Crystal	Symmetry	Case	Functional	Remark	Result
monoclinic HfO2	P2_1/c, no. 14	complex of Ta substituting for Hf and Si substituting for Hf, charge 0, C1 symmetry, local vibrational mode: the highest of 2, mainly a stretch of O-Si	DFT-r2SCAN	its lab check passed, but had no case like this	ν_harm 870 1/cm; wavenumber ν̃ in the harmonic approximation (Si-30 replacing Si-28 on the defect's Si site) 866 1/cm; harmonic frequency ω with an O atom 1.67 Å away from the defect's Si labeled as ¹⁸O instead of ¹⁶O 837 1/cm
SiCl3I_ads → SiCl2I_ads + Cl_ads on silicon-terminated Mo5Si3(110)	-	-	optB88-vdW//rev-vdW-DF2	not checked against measurements	energy of reaction with all species adsorbed separately -1.50 eV
H3PO4-induced Ti–N bond rupture in the oxidized titanium nitride surface model Ti(OH)3-NHTi(OH)3 under aqueous conditions	-	explicit solvation by 3 further H2O, 1 mol dm⁻³ etchant, mechanism in which the metal first coordinates the new ligand	ωB97M-V/C-PCM//B3LYP-D4	this method missed its lab check; the change with temperature is unreliable; rough, as its top isn't a saddle; the metal has fewer neighbors than in many solids, so may react far more easily than its film; the metal may hold too few waters; ωB97M-V's barriers on metals are below measured ones; forms with a further bridge, which can be much lower, were left out	log10 of the reaction rate per bond in 1/s from the Eyring equation at 80 °C with 1 M etchant 4.5; log10 of the reaction rate per bond in 1/s from the Eyring equation at 160 °C with 1 M etchant 6.1
polar orthorhombic (Pca21) Hf0.5Zr0.5O2 with Sc on 12.5% of the cation sites and W on 6.25% of the cation sites	-	stress-free, one quasi-random Hf13Zr13Sc4W2O64 cell	DFT-HSE06	not checked against measurements	calculated bandgap (counting any defect levels) 3.93 eV
Ru	Fm-3m, no. 225	tensile axis ∥ [210], all other σ_ij = 0	DFT-r2SCAN	past the first instability in r2SCAN	true stress at 7.5% elongation 27.2 GPa; true stress at 10% elongation 33.5 GPa; true stress at 12.5% elongation 38.2 GPa; true stress at 15% elongation 41.2 GPa; true stress at 16.1% elongation 41.4 GPa; true stress at 17.5% elongation 41.0 GPa
Si	Fd-3m, no. 227	Na_i at the undissociated 60° dislocation core, Burgers vector 1/2⟨110⟩, line along ⟨110⟩, glide plane (111), core structure: glide set, with a 5/7 ring and its core atoms paired along the line, one defect per 15.4 Å of line	DFT-r2SCAN	this method missed its lab check	binding energy to the dislocation (positive = attractive) at a Fermi level 0.21 eV above the VBM 1.96 eV; binding energy to the dislocation (positive = attractive) at a Fermi level 0.34 eV above the VBM 1.96 eV
B1 MgO	-	complex of N substituting for O and Ga substituting for Mg, charge -1, spin 1/2, about C4v symmetry, nucleus: Mg with 1 N at 2.08 Å and 5 O at 2.12 to 2.13 Å, 3.98 Å from the atom with the most spin	DD-PBE0 on HSE06 geometries	this charge is never the stable one	C_Q(²⁵Mg) -5.82 MHz; local spin population from Voronoi analysis 0.010 electrons
the aqueous equilibrium [Ru(C2H8N2)2(H2O)2]³⁺ ⇌ [Ru(C2H8N2)2(OH)(H2O)]²⁺ + H⁺	-	ligand, in any protonation state: ethylenediamine	r2SCAN-D4/SMD//B3LYP-D4 with no outer waters and a literature proton hydration energy	the same calculation in ωB97M-V/SMD missed its lab check; the method's mean absolute error on like measurements is 4.0 log units	pK_a at 25 °C -2.2
amorphous phase of In-Ga-Zn-O with 4:1:1 cation stoichiometry	-	O atom (neighbours In at 2.10 Å (which has 6 O), In at 2.13 Å (6 O), In at 2.18 Å (5 O), In at 2.39 Å (4 O); 3.07 Å from the defect) at an O vacancy (charge 0; the missing O was bonded to 4 In; nearest metals In at 1.9 Å, In at 2.2 Å, In at 2.3 Å, In at 2.7 Å and In at 3.9 Å)	r2SCAN with half a core hole	such values missed their lab check; a learned potential made the glass	O K-edge absorption onset shift relative to the same atom without the defect -1.22 eV; O K-edge absorption centroid shift relative to the same atom without the defect -0.24 eV
amorphous In-Zn mixed oxide with a molar In-to-Zn ratio of 1:1	-	O atom (bonded to 3 In and 1 Zn; 3.80 Å from the defect) at interstitial H (charge -1; as H on metal; nearest metals In at 1.9 Å, Zn at 2.0 Å, In at 2.2 Å, In at 3.0 Å and In at 3.4 Å)	DFT-r2SCAN	not checked against measurements; a learned potential made the glass; usually not the lowest form at this charge; includes a lasting rearrangement of the glass; without the cell's charged background, about 0.2 eV higher per unit of positive charge; with the core hole its sign may differ	initial-state O 1s binding energy relative to the average for oxygen in the defect-free film 0.01 eV; O 1s BE shift (initial state only, same atom, defective minus pristine) -0.17 eV
borosilicate glass with four B to 15 Si (modelled as Si30B8O72)	-	reaction Si-O + NH3 → Si-NH2 + H-O of one molecule with one Si-O bond, at one 1.62 Å bond picked for a low transition state, with the attacked Si bonded to 4 O, and the leaving O to 1 B and 1 Si at an angle of 126° to the bond	r2SCAN+rVV10	this method missed its lab check on reaction energies; the glass is a bond-switching model; other bonds change too	Gibbs energy of reaction Δ_rG (25 °C, all partial pressures 1 bar) 0.86 eV; Gibbs energy of reaction Δ_rG (400 °C, all partial pressures 1 bar) 1.48 eV; Gibbs energy of reaction Δ_rG (900 °C, all partial pressures 1 bar) 2.27 eV
reaction TiBr2* + H* → TiBr* + HBr* on Si/Ti-terminated C54-TiSi2(131) (axes a < b < c)	-	-	RPBE//rev-vdW-DF2	this method puts whole depositions too far uphill	energy of reaction with all species adsorbed separately 2.28 eV